DFT results

The (10-10) surface of EuCdSn [P63mc] (16.9 Å film) was studied in HSE, where its DOS spin polarization near EF equals 27.45 % and its maximum local spin moment equals 7.098 μ_B.
The (110) face of tetragonal CdCN2 [I-42d] (13.8 Å thick layer) was studied in r2SCAN+D3(BJ), where its valence band maximum below the vacuum level equals 6.13 eV.
An Ag(Au) center in tetragonal Bi3AuCa4 [P4/mmm] (1 out of 4) was studied in r²SCAN, where its a equals 5.316 angstrom, its unit-cell edge length c equals 8.241 angstrom, its average distance from the dopant site to its 8 nearest neighbors equals 3.331 angstrom and its atomic volume change ΔΩ/Ω0 equals 0.221 %.
The (11-20) face of hexagonal GaMg [P-6m2] (7.9 Å thick layer) was studied in HSE, where its mean density of states in a window of roughly ±0.2 eV centred on EF equals 0.333 states/eV per atom.
Within MS1, orthorhombic HgCd4SeTe4 [Imm2] is found to have an effective mass of electrons of 0.04 m₀.
Within HSE, a Sn(Al) center in tetragonal AlYN2 [P-4m2] (1 out of 8) (remark: doubtful: it includes the strain energy of another functional's geometry) is found to have a ΔE_sub of 3.58 eV.
A neutral Sb vacancy in Y5Au2Sb [I4/mcm] (32-atom cell) was studied in GGA-PBEsol, where its mean density of states in a window of roughly ±0.4 eV centred on EF equals 0.953 states/eV per atom.
S substituting for Te in TiCu3Te3Se [R3m] (1 in 12) was studied in r²SCAN, where its mean density of states in a window of roughly ±0.4 eV centred on EF equals 0.619 states/eV per atom.
Within HSE12s, tetragonal Mo4WNb3 [P4/mmm] is found to have a mean density of states in a window of roughly ±0.4 eV centred on EF of 0.486 states/eV per atom.
Within SCAN+rVV10, the (11-20) surface of AgSn2Sb [R-3m] (4.2 Å film) is found to have a mean density of states in a window of roughly ±0.2 eV centred on EF of 0.466 states/eV per atom.
A Zr(Hf) center (site 3 of 4) in rhombohedral Cr3Hf4C2N5 [R3m] (doped with 25% zirconium) was studied in LDA, where its mean density of states in a window of roughly ±0.4 eV centred on EF equals 0.418 states/eV per atom, its DOS spin polarization near EF equals 23.02 %, its total spin moment ms of the cell equals 5.397 μ_B and its maximum local spin moment equals 2.014 μ_B.
Within HSE, monoclinic GaAl5N2P3As [Cm] (remark: doubtful: it includes the strain energy of another functional's geometry) is found to have a mixing enthalpy with respect to Cm Ga6N2P3As and Cm Al6N2P3As of 13.35 meV/atom.
Within PBEsol+DMFT, Mn substituting for Ta (site 2 of 2) in TaZn3 [P63/mmc] (1 in 12) is found to have a largest screened d-shell local moment in the paramagnetic phase of 1.872 μ_B and a largest instantaneous d-electron local moment of 2.616 μ_B.
Within r2SCAN+rVV10, the (100) face of tetragonal MnCuCs2Cl6 [I4/mmm] (14.4 Å thick layer) (remark: doubtful: it includes the strain energy of another functional's geometry) is found to have a surface energy of 0.29 J m-2.
Within GGA-PBEsol, an Au(Mo) center in A15 Mo3Si (1 out of 24) is found to have a mean density of states in a window of roughly ±0.4 eV centred on EF of 0.532 states/eV per atom.
A neutral Te(Pt) center (next to 2 S and 4 Te) in triclinic Pt4S2Se3Te3 [P1] (24-atom supercell, elemental reference states) was studied in HSE06+D3(BJ) (remark: doubtful: it includes the strain energy of another functional's geometry), where its formation enthalpy equals 1.84 eV.
Sr2CaIr [Pnma] was studied in r2SCAN+SOC, where its E_form equals -0.20 eV atom⁻¹.
Within GGA-PBEsol, the (001) face of tetragonal AlCu2Co2 [I4/mmm] (7.1 Å thick layer) is found to have a mean nearest-neighbor separation of 2.430 angstrom, a film thickness measured between the outermost atomic centers of 5.635 angstrom and a shortest interatomic distance of 2.428 angstrom.
Within v2-sregTM, the (001) face of orthorhombic AlTa3 [Cmcm] (4.7 Å thick layer) is found to have a mean density of states in a window of roughly ±0.2 eV centred on EF of 1.214 states/eV per atom.
Within PET-MAD-S 1.6 (machine-learned potential), tetragonal InCa4Sb [P4/mmm] is found to have a mean atomic volume of 35.8 Å³ per atom.
A Ta(Nb) center in orthorhombic VNbO5 [Pnma] (1 out of 4) was studied in r2SCANh, where its computed largest gap near EF equals 3.134 eV and its computed electronic gap between occupied and empty levels equals 3.134 eV.
The (110) face of tetragonal AlGa4La5 [P4/mmm] (10.5 Å thick layer) was studied in r²SCAN, where its computed E_gap equals 0.00 eV.
Within MACE-MPA-0+D3(BJ) (machine-learned potential), the (100) face of orthorhombic KCO2H [Cmcm] (5.8 Å thick layer) is found to have a surface energy of 0.38 J m-2.
The (10-10) face of trigonal ZnPd2Y3 [P-3m1] (4.3 Å thick layer) was studied in r²SCAN, where its mean density of states in a window of roughly ±0.2 eV centred on EF equals 0.807 states/eV per atom.
The (100) surface of Mg2Cd3Se2Te3 [Imm2] (6.7 Å film) was studied in r²SCAN (remark: doubtful: the cells may differ in a second way, such as a distortion that only some of them made, so their differences needn't come from the stated change), where its computed E_gap equals 1.90 eV.
Within r2SCAN+rVV10, the (001) face of orthorhombic Ti5C4O [Immm] (22.8 Å thick layer) is found to have a mean density of states in a window of roughly ±0.2 eV centred on EF of 0.256 states/eV per atom.
Within MACE-MPA-0 (machine-learned potential), a vanadium substitutional on Ti in rhombohedral Ti2PS2 [R-3m] (1 out of 14) (remark: doubtful: it includes the strain energy of another functional's geometry) is found to have a ΔE_sub of 1.18 eV.
Within r2SCAN+SOC, Sn substituting for Al (site 1 of 5) in In2Al5As6Sb [Cm] (1 in 10) (remark: doubtful: it includes the strain energy of another functional's geometry) is found to have a ΔE_sub of 1.80 eV.
Within r²SCAN, the (110) face of orthorhombic Rb2TeSe2 [Cmc21] (19.0 Å thick layer) is found to have a computed E_gap of 1.21 eV.
Within r²SCAN, a Si(Ga) center in full-Heusler GaCo2Cr (1 out of 8) is found to have a DOS spin polarization near EF of 65.66 %, a total spin moment ms of the cell of 25.44 μ_B and a maximum local spin moment of 1.876 μ_B.
An I(Cl) center in a sheet of HfS2Cl2 (1 out of 12) was studied in GGA-PBEsol, where its valence band maximum below the vacuum level equals 6.02 eV.
Within SOGGA, a Mg(Co) center in trigonal CoTiGe [P31m] (1 out of 9) (remark: doubtful: it includes the strain energy of another functional's geometry) is found to have a ΔE_sub of 1.11 eV.